First-principles data

With scalar-relativistic ωB97M-V, we obtain for a homonuclear pair of neutral ruthenium atoms in isolation (head-on impact, CM-frame energies, lowest electronic state obtained) (remark: not checked against measurements) a minimum interatomic separation R_min in a collision at 1000 eV of 0.686 Å and a minimum interatomic separation R_min in a collision at 3000 eV of 0.4875 Å.
With HSE06 on r2SCAN+rVV10 geometries, we obtain for the polar Pca2₁ phase of ZrO₂ with 6.25 cat.% Sc and compensating vacancies on 1.56% of O sites (-3% biaxially strained (001) film, disorder represented by a single Zr₃₀Sc₂O₆₃ SQS, concerted polarization flip via Pbcm as the oxygens pass between cations from one side of their plane to the other) (remark: not checked against measurements) a polarization reversal barrier of 122.3 meV per formula unit.
Calculations on the N_O defect in a-In-Ga-Zn-O with a cation ratio of In:Ga:Zn = 5:1:6 (O site, d(In–O) = 2.14, 2.20, 2.21 Å in the defect-free cell, E_F = E_CBM, chemical potentials from ½N₂ and ½O₂) with DD-PBE0 (remark: a learned potential made the glass; not checked against measurements, and a related check on crystals missed; one site in one model) yield an E_f (q = +1) of 5.14 eV and an E_f (q = -1) of 4.08 eV.
Calculations on the gas-phase reaction Si(CH3)3(OCH3) + SiF(OSiH3)3 → SiF(CH3)3 + Si(OCH3)(OSiH3)3 (second reactant: a molecular model of a fluoride; surface modeled: silica) with PBE0-D3(BJ)//ωB97X-D3(BJ) (remark: not checked against measurements) yield a 298 K activation enthalpy for the singlet channel measured from the separated-reactant asymptote of 92.4 kJ mol⁻¹.
With scalar-relativistic ωB97M-V, we obtain for an isolated pair of neutral As and Ta atoms (lowest electronic state found, relative to the separate atoms) (remark: not checked against measurements) an energy relative to the separated atoms at R = 0.8 Å of 482.5 eV and an energy relative to the separated atoms at R = 0.9 Å of 295.5 eV.
Calculations on the reaction S-H* + SiMe3(NMe2) → S-SiMe3* + HNMe2 (first ligand exchange) on Ge(100)-(2×1):SH,H with one SH and one H per dimer and the SH groups aligned along one side of the row (1.28 nm² supercell) with ωB97M-V//r2SCAN+rVV10 (remark: r2SCAN+rVV10 missed its lab check on barriers; a barrierless path may exist; a lower path may exist; the saddle covers only part of the step) yield a ΔE‡ (from an intermediate) of 0.66 eV, an E_TS − E(separated reactants) of 0.02 eV, an E_a,rev (from adsorbed products) of 0.87 eV and an energetic span δE, max(E_j − E_i) with state j after state i, desorption included of 0.66 eV.
With rev-vdW-DF2, we obtain for a single lithium atom adsorbed on a suspended InSe monolayer (remark: depends on the cell's size; not checked against measurements) a formation energy of the neutral defect relative to bulk bcc Li of -0.57 eV.
Calculations on a Zn atom (bonded to 5 O; 2.73 Å from the defect) at interstitial H (charge +1; as a hydroxyl; nearest metals Zn at 2.4 Å, Zn at 2.4 Å, Zn at 2.6 Å, Zn at 2.7 Å and Zn at 2.7 Å) in non-crystalline In-Zn oxide of metal composition In:Zn = 1:5 with HSE06 on r2SCAN geometries (remark: such values missed their lab check; a learned potential made the glass) yield a ⁶⁷Zn quadrupole coupling constant (C_Q) of 16.3 MHz.
With ωB97M-V//PBE0-D3(BJ), we obtain for the gas-phase reaction Fe(dmae)3 → Fe(dmae)2 + dmae (dmae: 2-dimethylaminoethoxo) (remark: not checked against measurements; a ground state's spin is unsure) an enthalpy of bond dissociation at 298 K of 255.1 kJ mol⁻¹, a reaction Gibbs free energy at 298 K and 1 bar of 191 kJ mol⁻¹, a reaction Gibbs free energy at 500 K and 1 bar of 146 kJ mol⁻¹ and a reaction Gibbs free energy at 700 K and 1 bar of 101 kJ mol⁻¹.
With HSE06-D3(BJ)//r2SCAN+rVV10, we obtain for the reaction Hf(hfac)* + Hhfac(g) → Hf(hfac)2* + H* (on O) at a top Hf atom (originally bonded to 6 O) on bare monoclinic HfO2(-111) (1.31 nm² cell) (remark: not checked against measurements; a state may be metastable) a reaction energy for uptake of the ligand of -2.28 eV.
Calculations on Ag/Ag(111), single adatom at an A-type step with transition-state theory on r2SCAN+rVV10 (remark: this method missed its lab check on barriers; the prefactor is assumed, and may be tenfold off) yield an exchange rate per path for step descent at 25 °C of 3.7e+06 s⁻¹, an exchange rate per path for step descent at 100 °C of 4.8e+07 s⁻¹, an exchange rate per path for step descent at 250 °C of 9e+08 s⁻¹ and an exchange rate per path for step descent at 400 °C of 4.6e+09 s⁻¹.
Calculations on the Cl-loss channel forming ZrCl(NH₂)₂⁻ in DEA to gaseous ZrCl₂(NH₂)₂ with CCSD(T)//ωB97X-D3(BJ) (remark: not checked against measurements) yield a thermochemical onset at 0 K of 4.44 eV.